Computed values

RuO(OH)(a) → RuO(a) + OH(a) on the ruthenium (10-15) surface by harmonic transition-state theory on r2SCAN+rVV10//rev-vdW-DF2 (remark: the same calculation in rev-vdW-DF2 missed its lab check on barriers; the barrier may be too low, as DFT didn't follow the whole path) → log10 of the forward rate constant in s⁻¹ (200 °C) 9.7, log10 of the forward rate constant in s⁻¹ (300 °C) 10.2, log10 of the forward rate constant in s⁻¹ (400 °C) 10.6, log10 of the backward rate constant in s⁻¹ (300 °C, per site at unit coverages) 5.9